Calculated properties

La₃Co₇Ga₂ (space group C2/m, #12), Hg incorporated on the Ga sublattice, 1 in 6; r2SCAN (remark: doubtful); substitution energy E_sub: 0.62 eV
Cd₃HgSe₂Te₂ (space group Amm2, #38), As incorporated on the Te sublattice, 1 in 8; HSE06 (remark: doubtful: it includes the strain energy of another functional's geometry); substitution energy E_sub: 1.77 eV